First-principles data

Rb19BaCu4Sb8 (Cm) by r²SCAN (remark: doubtful: the moment doesn't fit the electron count, so bands are partly filled on this k-mesh) → max. atomic spin moment m_s 0.045 Bohr magnetons
zinc vanadium oxide Zn2V3O8 (C2/m, No. 12) by r2SCAN+D3(BJ)-ATM → max. atomic spin moment m_s 0.860 Bohr magnetons
Ti-Ru-Zn compound Ti3RuZn2, film, in (101) orientation,, around 9 Å thick, {310} surface in the parent cubic setting, substitutional Zr on the outermost Ti sites by HSE12s (remark: doubtful) → max. atomic spin moment m_s 1.289 Bohr magnetons
beta-Si3N4 (P63/m), Nb substituting for Si, 4.17% Nb by PBEsol (remark: doubtful: differences from other cells or methods may come from unequal k-meshes, smearings or other settings) → max. atomic spin moment m_s 0.410 Bohr magnetons
YbCr2Si2 (I4/mmm), Lu substituting for Yb, 1 in 5 by PBEsol → max. atomic spin moment m_s 0.258 Bohr magnetons
cesium protactinium fluoride Cs2PaF7 (C2/c, No. 15), neutral H in an interstitial position (H_i), supercell of 40 atoms by vdW-DF2 (remark: doubtful: differences from other cells or methods may come from unequal k-meshes, smearings or other settings) → max. atomic spin moment m_s 0.383 Bohr magnetons
magnesium copper hafnium oxide MgCuHfO4 (Imma, No. 74) by HSE06 → max. atomic spin moment m_s 0.804 Bohr magnetons
rubidium manganese iodide RbMnI3 (P-1, No. 2) by LDA → max. atomic spin moment m_s 4.459 Bohr magnetons
calcium vanadium oxide CaV2O6 (C2/m, No. 12), Re incorporated on the vanadium sublattice (Re_V), 16.7% Re-doped by TPSS → max. atomic spin moment m_s 0.732 Bohr magnetons
yttrium molybdenum oxide Y2Mo2O7 (I41/amd, No. 141) by HSE06 → max. atomic spin moment m_s 1.328 Bohr magnetons
cubic CaSiO3 perovskite (Pm-3m), Mo substituting for Si, 1 in 8 by r²SCAN (remark: doubtful: differences from other cells or methods may come from unequal k-meshes, smearings or other settings) → max. atomic spin moment m_s 1.171 Bohr magnetons
Pb2As3O6Br (P21/m), Sn substituting for As (site 1 of 3), 1 in 12 by HSE06 (remark: doubtful: differences from other cells or methods may come from unequal k-meshes, smearings or other settings) → max. atomic spin moment m_s 0.142 Bohr magnetons